Computed values

crystal & symmetry & functional & result \\
\hline
strontium plutonium hydride (SrPu$_{2}$H$_{8}$) & C2/m & DFT-r2SCAN & mean Bader charge on strontium atoms 1.48 e; mean Bader charge on plutonium atoms 1.72 e; mean Bader charge on hydrogen atoms -0.61 e \\
La5BiS4 & I4/mmm & r2SCAN+rVV10 & mean Bader charge on lanthanum atoms 1.57 e; mean Bader charge on bismuth atoms -1.54 e; mean Bader charge on sulfur atoms -1.57 e \\